Computed values

Crystal & System & Method & Remark & Lower bound on the orders of magnitude by which uptake is faster on Cu(111) than on SiO$_2$ at 250 °C & Lower bound on the orders of magnitude by which uptake is faster on Cu(111) than on SiO$_2$ at 350 °C & Upper limit of log10 of the uptake rate on Cu(111) over that on SiO$_2$ at 250 °C & Upper limit of log10 of the uptake rate on Cu(111) over that on SiO$_2$ at 350 °C \\
\hline
clean Cu(111) surface versus an a-SiO$_2$ surface with 4.1 OH groups per nm² & initial uptake of Co(CO)3(NO) with no inhibitor, precursor at 10 Pa & transition-state theory on r²SCAN+rVV10 (no better than guessing on published processes) & this method missed its lab check on sticking probabilities; first steps on ideal surfaces, not a film's selectivity; one patch of a glass that a learned potential made; the limits are for a further step that takes 1 s or no time; the slab has a lower form; this approach missed its lab check on selectivity & 11.2 & 8.7 & 12.6 & 11.0 \\